Calculated properties

Bi2V4O11 in C2/m; PBE+U; formation enthalpy -2.23 eV atom⁻¹
Au3Cu5Sb8 in P-3m1; GGA-PBEsol; formation enthalpy -0.03 eV atom⁻¹
Ge₃Sb₄ in I-43d; GGA-PBEsol (remark: doubtful); formation enthalpy 0.20 eV atom⁻¹
cubic lead zirconate; AM05; formation enthalpy -2.48 eV atom⁻¹
Sc4InN5 in I4/mmm; PET-MAD-S 1.6+D3(BJ) (machine-learned potential); formation enthalpy -1.84 eV atom⁻¹
Zn₆S₅Se in P3m1; r²SCAN (remark: doubtful: it includes the strain energy of another functional's geometry); formation enthalpy -0.97 eV atom⁻¹
MgSnO₃ (magnesium metastannate) in Pca2₁; vdW-DF2 (remark: doubtful: it includes the strain energy of another functional's geometry); formation enthalpy -2.11 eV atom⁻¹
Ni₃Fe in Fm-3m; AM05; formation enthalpy 0.03 eV atom⁻¹
Mg₂Ag₃In₃ in P-6m2; GGA-PBEsol (remark: doubtful: it includes the strain energy of another functional's geometry); formation enthalpy -0.09 eV atom⁻¹
ordered Sn₀.₂₅Si₀.₇₅O₂ in P3m1; RPBE (remark: doubtful: it includes the strain energy of another functional's geometry); formation enthalpy -2.06 eV atom⁻¹
ordered Sr₀.₇₅Ca₀.₂₅F₂ in Pm-3m; GGA-PBE; formation enthalpy -3.93 eV atom⁻¹
Dy₃CoGaS₇ in P6₃; GGA-PBE; formation enthalpy -1.76 eV atom⁻¹
CsTlCl3 in Fm-3m; rSCAN; formation enthalpy -1.53 eV atom⁻¹
InGaNBi in P3m1; GGA-PBE (remark: doubtful: it includes the strain energy of another functional's geometry); formation enthalpy 0.20 eV atom⁻¹
Pb2HfTiO6 in Amm2; PW91; formation enthalpy -2.44 eV atom⁻¹
K₂TiCl₆ (potassium hexachlorotitanate) in P2₁/c; GGA-PBEsol; formation enthalpy -1.85 eV atom⁻¹ [experiment: K2TiCl6 (Fm-3m): formation enthalpy = -1747 kJ/mol]
ScVB4 in Pmmm; MS2 (remark: doubtful: it includes the strain energy of another functional's geometry); formation enthalpy -0.80 eV atom⁻¹
CuGa₂O₄ (copper(II) gallate) in Fd-3m; GGA-PBEsol (remark: not the ground state; doubtful: it includes the strain energy of another functional's geometry); formation enthalpy -1.51 eV atom⁻¹ [experiment: formation enthalpy = -1228 kJ/mol, or -1.8182 eV/atom (298 K)]
cadmium gallate spinel; r²SCAN; formation enthalpy -1.88 eV atom⁻¹ [experiment: formation enthalpy = -324.1 kcal/mol (298 K)]
InSbS₃ in C2/m; rVV10 (remark: doubtful: it includes the strain energy of another functional's geometry); formation enthalpy -0.44 eV atom⁻¹
AsScSeTe₂ in R3m; r²SCAN+rVV10; formation enthalpy -0.82 eV atom⁻¹
CuZn₂O₃ in P3m1; MACE-MPA-0 (machine-learned potential); formation enthalpy -1.21 eV atom⁻¹
La₂ScLuO₆ in Pm; GGA-PBE; formation enthalpy -3.42 eV atom⁻¹
CrSb₂ (chromium diantimonide) in Fdd2; MACE-MPA-0 (machine-learned potential); formation enthalpy 0.08 eV atom⁻¹